Calculated properties

When GeSc3SbS7 [P3m1] is calculated with rVV10, the average volume per atom is 22 Å³ per atom.